bare Mo(110), surface Mo atom (bonded to 10 Mo, and to C of the adsorbate; level with the adsorbate-free surface's top heavy atom; one of 4 alike) beside the adsorbed product of the step AlMe2* → AlMe* + Me* (earlier: AlMe3 monomer dissociates at its bond to Me), coverage 0.89 per nm² / RPBE ΔSCF on r2SCAN+rVV10 geometries (remark: its lab check passed, but had no case like this; the product may have lower forms) / core-level Mo 3d5/2 binding energy (from the Fermi level, calibrated to one measured line) 227.74 eV / core-level Mo 3d5/2 binding-energy shift (relative to the substrate's own line) -0.15 eV